Simulation summary

The Mg_Ru defect in Al₂Ru (I4/mmm) (on 1 of 9 sublattice sites) was studied in WC (remark: doubtful: it includes the strain energy of another functional's geometry), where its substitution energy equals 2.62 eV.
The Sb_Se defect (next to 3 Hf) in ZrHfSe₂Te₂ (P3̄m1) (on 1 of 16 sublattice sites) was studied in r2SCAN+D3(BJ), where its substitution energy equals 2.44 eV.
The Ag_Zn defect (site 4 of 4) in Zn₂MgO₃ (P3m1) (on 1 of 16 sublattice sites) was studied in HSE06 (remark: doubtful: it includes the strain energy of another functional's geometry), where its substitution energy equals 4.71 eV.
The B_Sn defect in calcium orthostannate (Ca₂SnO₄) (Pbam) (on 1 of 4 sublattice sites) was studied in LDA (remark: doubtful: it includes the strain energy of another functional's geometry), where its substitution energy equals 1.39 eV.
Within vdW-DF-C09, the Si_Bi defect in BiInNa₂I₆ (R3) (on 1 of 4 sublattice sites) (remark: doubtful: it includes the strain energy of another functional's geometry) is found to have a substitution energy of 0.90 eV.
The Pb_Sb defect in RuZr₅Sb₃ (P6₃/mcm) (on 1 of 12 sublattice sites) was studied in HSE06, where its substitution energy equals 0.62 eV.
Within r2SCAN+SOC, the N_C defect in InNi₃C (R3̄m) (on 1 of 7 sublattice sites) (remark: doubtful: it includes the strain energy of another functional's geometry) is found to have a substitution energy of -0.35 eV.
The Pb_Al defect in Al₂Co (P4/mmm) (on 1 of 16 sublattice sites) was studied in PBEsol, where its substitution energy equals 1.96 eV.
Within PBEsol, Se substituting for O (site 4 of 11) in Bi4Ta2O11 (P-1) (1 in 22) is found to have a substitution energy of 3.33 eV.
Within HSE06, the Pd_Cu defect (site 2 of 2) in kesterite-type ZnCu₂GeTe₄ (on 1 of 8 sublattice sites) (remark: doubtful: it includes the strain energy of another functional's geometry) is found to have a substitution energy of 0.38 eV.
Sr substituting for Ba in BaPtAuAs2 (Cmme) (1 in 6) was studied in MACE-MPA-0 (machine-learned potential), where its substitution energy equals 0.06 eV.
The Al_Sn defect (site 2 of 4) in Sn₇Ru₂La₃ (P2/m) (on 1 of 14 sublattice sites) was studied in PBEsol, where its substitution energy equals 0.46 eV.
The Te_W defect in tungsten trioxide (WO₃) (P4/nmm) (on 1 of 8 sublattice sites) was studied in PET-OMAD-S (machine-learned potential), where its substitution energy equals 7.12 eV.
Within r2SCAN, the Cs_K defect in K₂P₂O₅F₂ (C2/c) (on 1 of 8 sublattice sites) (remark: doubtful: the cell isn't fully relaxed) is found to have a substitution energy of 0.23 eV.
Within HSE06, the Fe_In defect in chalcopyrite silver indium telluride (on 1 of 10 sublattice sites) is found to have a substitution energy of 1.07 eV.
The Ir_Rh defect in Cu₄RhTa (F4̄3m) (on 1 of 4 sublattice sites) was studied in r2SCAN-L (remark: doubtful: it includes the strain energy of another functional's geometry), where its substitution energy equals -0.11 eV.
Within r2SCAN, Mg substituting for Zn in Hf4ZnN3 (P63/mmc) (1 in 6) is found to have a substitution energy of 0.62 eV.
The Te_As defect in chalcopyrite zinc silicon arsenide (on 1 of 16 sublattice sites) was studied in SOGGA, where its substitution energy equals 1.15 eV.
Within r2SCAN, Al substituting for Ga (site 2 of 2) in VGa3 (I4/mmm) (1 in 27) is found to have a substitution energy of -0.30 eV.
The Sb_Si defect in HfCo₂Si₂ (I4/mmm) (on 1 of 10 sublattice sites) was studied in PBEsol, where its substitution energy equals 2.43 eV.
Within HSE06, S substituting for N (site 5 of 7) in InGa2Al4N7 (R3m) (1 in 21) (remark: doubtful: it includes the strain energy of another functional's geometry) is found to have a substitution energy of 2.78 eV.
The Cl_I defect in Rb₃OI (Pm3̄m) (on 1 of 7 sublattice sites) was studied in r2SCAN, where its substitution energy equals -0.39 eV.
Within r2SCAN+rVV10+SOC, the Zn_Cd defect in Sn₂CdMgAs₄ (I4̄) (on 1 of 8 sublattice sites) (remark: doubtful: it includes the strain energy of another functional's geometry) is found to have a substitution energy of -0.16 eV.
The Lu_Sn defect in 4H-tin disulfide (P6₃mc) (on 1 of 8 sublattice sites) was studied in LDA (remark: doubtful: it includes the strain energy of another functional's geometry), where its substitution energy equals -2.33 eV.
Ru substituting for Ir in IrCoNi2Al4 (R-3m) (1 in 4) was studied in HSE06, where its substitution energy equals 0.28 eV.
Within HSE06, the Pb_In defect in InAgYCa (F4̄3m) (on 1 of 8 sublattice sites) (remark: doubtful: it includes the strain energy of another functional's geometry) is found to have a substitution energy of -0.45 eV.
Within PBEsol, the Ge_O defect (site 1 of 4) in Ga₄CaO₇ (C2/c) (on 1 of 14 sublattice sites) is found to have a substitution energy of 6.55 eV.
Within r2SCAN+D3(BJ), the W_Mo defect in MoRb₂O₂S₂ (C2/c) (on 1 of 4 sublattice sites) is found to have a substitution energy of -0.48 eV.
The Ga_Si defect in Ru₂HfSi₂ (I4/mmm) (on 1 of 10 sublattice sites) was studied in PBEsol, where its substitution energy equals 1.37 eV.
Within rev-vdW-DF2, the Se_S defect (site 2 of 8) in ZrHf₄S₈Te₂ (P3m1) (on 1 of 24 sublattice sites) (remark: doubtful: it includes the strain energy of another functional's geometry) is found to have a substitution energy of 0.55 eV.
The Bi_Si defect (site 3 of 3) in Pd₃PtCa₂Si₄ (C222) (on 1 of 12 sublattice sites) was studied in r2SCAN+SOC (remark: doubtful: it includes the strain energy of another functional's geometry), where its substitution energy equals 1.11 eV.
Within AM05, the Au_Rh defect in RhIrY₂ (P4/mmm) (on 1 of 8 sublattice sites) (remark: doubtful: it includes the strain energy of another functional's geometry) is found to have a substitution energy of -0.10 eV.